{"formula": "AlZn2Nb", "sg": "No. 123", "xc": "PBEsol", "electron-phonon resistivity at 300 K [uOhm cm]": 7.1}
{"formula": "Y4CNO2", "sg": "No. 139", "xc": "r²SCAN", "electron-phonon resistivity at 300 K [uOhm cm]": 21.5}
{"formula": "Mo3P", "sg": "No. 223", "case": "at the lattice parameters of V3P", "xc": "PBEsol", "electron-phonon resistivity at 300 K [uOhm cm]": 10.2}
{"formula": "Sn4NiIr", "sg": "No. 123", "xc": "r²SCAN", "electron-phonon resistivity at 300 K [uOhm cm]": 12.2}